Computed values

SrPtSb2 [Cmmm, No. 65] / GGA-PBEsol / B0 62 GPa
RhAl3 [Pm-3m, No. 221] / GGA-PBEsol / B0 148 GPa
In3Ga2Sb5 [R3m, No. 160] / PET-OMat-S (machine-learned potential) / B0 38 GPa
hexagonal Na3Sb [P63/mmc] / PET-OMAD-S (machine-learned potential) / B0 19 GPa
AgAl6 [C2/m, No. 12] / EAM (force field) / B0 88 GPa
GaB2P2Sb [P3m1, No. 156] / BEEF-vdW / B0 98 GPa
InGa6P5As2 [R3m] / GFN1-xTB (tight binding) / B0 66 GPa
Sr3Sc2O7 [I4/mmm, No. 139] / MACE-MPA-0 (machine-learned potential) / B0 107 GPa
Sn2BiSbSe5 [R3m] / rVV10 / B0 34 GPa
Ga4AlAs5 [I-4m2, No. 119] / PET-OMAD-S (machine-learned potential) / B0 64 GPa
Pt2CuLi [Fm-3m, No. 225] / BEEF-vdW / B0 134 GPa
CaYPt4Ga2 [P-6m2, No. 187] / GGA-PBEsol / B0 105 GPa
BaSrCdAs2 [Cmc21] / GGA-PBEsol / B0 42 GPa
Y3RhIn2Al3 [P-62m, No. 189] / SevenNet-l3i5 (machine-learned potential) / B0 75 GPa
MgZnSe2 [R-3m, No. 166] / GGA-PBEsol / B0 73 GPa
K2PbSeSO8 [R3m, No. 160] / MACE-MPA-0 (machine-learned potential) / B0 30 GPa
ZnCdGe2P3As [P1, No. 1] / MACE-MPA-0 (machine-learned potential) / B0 68 GPa
Ru2PtPd [P4/mmm] / SevenNet-0 (machine-learned potential) / B0 252 GPa
W2RuPt [P4/mmm] / GGA-PBEsol / B0 336 GPa
HgZn4Te3S2 [P1, No. 1] / r²SCAN / B0 56 GPa
ZrNbSb [I4/mmm, No. 139] / HSE / B0 142 GPa
Zr5Co [P4/mmm, No. 123] / GGA-PBEsol / B0 112 GPa
Be2HgZn3O6 [P3m1, No. 156] / MACE-MPA-0 (machine-learned potential) / B0 127 GPa
Y3NiAl4 [Im-3m, No. 229] / GGA-PBEsol / B0 71 GPa
NbPt2 [Fd-3m, No. 227] / GGA-PBEsol / B0 267 GPa
Cr5Pb [Cmmm, No. 65] / GGA-PBEsol (remark: doubtful) / B0 153 GPa
La4Pb3GeO4 [I4mm] / r²SCAN / B0 63 GPa
HfZr3N [Pm-3m, No. 221] / r²SCAN / B0 142 GPa
MgIn2S4 [I-42m] / GGA-PBEsol / B0 32 GPa
Sr2MgN6C6O6 [R-3] / MACE-MPA-0 (machine-learned potential) / B0 72 GPa
Ag4PbSiS6 [Cm, No. 8] / MACE-MPA-0 (machine-learned potential) / B0 44 GPa
BaSrCdB2O6 [Cm, No. 8] / SevenNet-0 (machine-learned potential) / B0 75 GPa